Simulation summary

According to DFT-HSE06, Rb2ZrBr3Cl3 (Fmm2, No. 42) has a volume of 33.7 Å³/atom.

At the DFT-r2SCAN level, ordered ScP0.2As0.8 (Immm, No. 71) shows a volume of 20.2 Å³/atom.

At the DFT-r2SCAN level, TiCu3 (Pmmn, No. 59) shows a volume of 12.6 Å³/atom.

At the DFT-PBEsol level, Cu2ZrSSeTe (C2/m, No. 12) shows a volume of 22.0 Å³/atom.

At the DFT-r2SCAN level, KNaCdSnS4 (C2, No. 5) shows a volume of 26.7 Å³/atom.

According to DFT-PBEsol, Mg5In4Al (P4/mmm) has a volume of 21.8 Å³/atom.

At the DFT-PBEsol level, Hf2VSi2Ge (Cmmm) shows a volume of 15.8 Å³/atom.

At the MACE-MPA-0 (machine-learned potential) level, Bi2O2S (Pnnm, No. 58) shows a volume of 18.4 Å³/atom.

At the DFT-PBEsol level, CsKMnCl4Br2 (I-4m2, No. 119) shows a volume of 28.2 Å³/atom.

According to DFT-HSE06, Zr6CO2 (P-31m) has a volume of 16.1 Å³/atom.

According to MACE-MPA-0 (machine-learned potential), Ti3Ni2AgAl15 (Cm, No. 8) has a volume of 15.7 Å³/atom.

At the DFT-PBEsol level, Cu3PtCo4O8 (R-3m) shows a volume of 9.8 Å³/atom.

At the DFT-PBEsol level, Ni5Ag3 (Cmmm) shows a volume of 12.7 Å³/atom.

According to Stillinger-Weber (force field), ordered ZnS0.5Se0.5 (I-42d, No. 122) has a volume of 21.5 Å³/atom.

At the DFT-HSE06 level, Ag2GaAlO4 (I-4, No. 82) shows a volume of 13.2 Å³/atom.

According to DFT-r2SCAN, Sc2IrAl (P4/mmm, No. 123) has a volume of 17.9 Å³/atom.

At the PET-OMat-S+D3(BJ) (machine-learned potential) level, BiSb3S2Se4 (Pm, No. 6) shows a volume of 26.1 Å³/atom.

At the DFT-r2SCAN level, SrCaAu4Al2 (C2/m) shows a volume of 22.5 Å³/atom.

At the SevenNet-0 (machine-learned potential) level, CaZnGe (P6_3/mmc, No. 194) shows a volume of 22.1 Å³/atom.

According to DFT-HSE06, Cs2CuAgO2 (Fmmm, No. 69) has a volume of 26.4 Å³/atom.

According to DFT-HSE06, Pd2Bi (Cmc2_1, No. 36) has a volume of 18.8 Å³/atom.

According to DFT-HSE06, Ca2Cu3Al (P6_3/mmc, No. 194) has a volume of 18.9 Å³/atom.

According to DFT-PBEsol, Eu2Zn4SiGe3 (Amm2, No. 38) has a volume of 18.5 Å³/atom.

According to DFT-HSE06, CaLa3Rh4Sn8 (Cm, No. 8) has a volume of 23.2 Å³/atom.

According to PET-OMat-S (machine-learned potential), SrRuFeGe2 (I-4m2) has a volume of 19.0 Å³/atom.

At the DFT-PBEsol level, Sc8TeSe3 (Amm2) shows a volume of 19.6 Å³/atom.

According to r2SCAN+rVV10, LuScO3 (Pnma, No. 62) has a volume of 11.8 Å³/atom.

At the DFT-r2SCAN level, Cd2Hg4Se5S (P1, No. 1) shows a volume of 28.8 Å³/atom.

According to HISS, HfNiPdSn (F-43m) has a volume of 16.3 Å³/atom.

At the MACE-MPA-0 (machine-learned potential) level, Sr2PbB3P3O15 (C2) shows a volume of 12.1 Å³/atom.

According to PET-OMAD-S (machine-learned potential), Cd2ZnSeTe2 (Cmc21) has a volume of 29.8 Å³/atom.

At the Stillinger-Weber (force field) level, Cd5Se2STe2 (Imm2, No. 44) shows a volume of 29.4 Å³/atom.